{"compound": "VW4", "space_group": "I4/m", "method": "DFT-r2SCAN", "mass density [g/cm³]": 17.02, "energy above the convex hull of competing phases [meV per atom]": 4, "cohesive energy per atom [eV/atom]": 7.38, "density of states at the Fermi level [per eV per atom]": 0.38}